First-principles data

Titanium replacing lanthanum in La2O2Se in No. 164 (site fraction 1/12) was studied in PET-OMat-S (machine-learned potential), where its substitution energy E_sub equals 3.2 eV. Phosphorus replacing oxygen (site 2 of 6) in TaNbO5 in No. 10 (site fraction 1/20) was studied in DFT (PBEsol), where its substitution energy E_sub equals 5.3 eV. Al substituting for Ge (site 1 of 7) in SnGe7C4 in Cm (1 in 21) was studied in DFT (PBEsol), where its substitution energy E_sub equals -1.0 eV. Zinc replacing silicon in NiSi2 in No. 71 (biaxial ε∥ = +2% on (110), doping level 1/16) was studied in PET-OMAD-S (machine-learned potential), where its substitution energy E_sub equals -0.3 eV. Phosphorus replacing oxygen in Ba2OI2 in No. 72 (site fraction 1/10) was studied in SevenNet-0 (machine-learned potential), where its substitution energy E_sub equals 5.0 eV. Selenium replacing tellurium (site 4 of 5) in Y2Te5 in No. 11 (site fraction 1/20) was studied in DFT-LDA (remark: doubtful: it includes the strain energy of another functional's geometry), where its substitution energy E_sub equals -0.4 eV. Silver replacing gold (2-fold site) in Au2P3 in No. 12 (site fraction 1/12) was studied in WC (remark: doubtful: it includes the strain energy of another functional's geometry), where its substitution energy E_sub equals 0.3 eV. Indium replacing tin in inverse spinel Mg2SnO4 in No. 74 (site fraction 1/4) was studied in r2SCAN+rVV10 (remark: doubtful: it includes the strain energy of another functional's geometry), where its substitution energy E_sub equals 2.6 eV. Within PET-OMat-S (machine-learned potential), aluminum replacing silicon (next to 4 Hf and 4 Si) in HfSi2 in No. 15 (site fraction 1/20) is found to have a substitution energy E_sub of 0.2 eV. Scandium replacing zirconium in ZrNb2CN2 in No. 12 (site fraction 1/5) was studied in r2SCAN meta-GGA, where its substitution energy E_sub equals -0.6 eV. Within DFT-LDA, zinc replacing aluminum in AlIn3As4 in No. 215 (site fraction 1/4) (remark: doubtful: it includes the strain energy of another functional's geometry) is found to have a substitution energy E_sub of 1.3 eV. Scandium replacing yttrium in cubic Laves phase YIr2 (site fraction 1/8) was studied in PET-MAD-S 1.6 (machine-learned potential), where its substitution energy E_sub equals 0.2 eV. Cobalt replacing nickel (next to 9 Ni and 3 Pd) in PdNi5 in No. 12 (site fraction 1/30) was studied in PET-OMat-S (machine-learned potential), where its substitution energy E_sub equals 0.0 eV. S substituting for Se (site 2 of 2) in 3R-MoSe2 in R3m (1 in 24) was studied in PET-MAD-S 1.6+D3(BJ) (machine-learned potential), where its substitution energy E_sub equals -0.5 eV. Within PBE+D3(BJ), phosphorus replacing tellurium (site 4 of 5) in HfPt2SeTe5 in No. 156 (site fraction 1/20) is found to have a substitution energy E_sub of 0.5 eV. Tin replacing arsenic (site 2 of 4) in GaAl5As6 in No. 25 (site fraction 1/12) was studied in DFT (PBE) (remark: doubtful: it includes the strain energy of another functional's geometry), where its substitution energy E_sub equals 1.9 eV.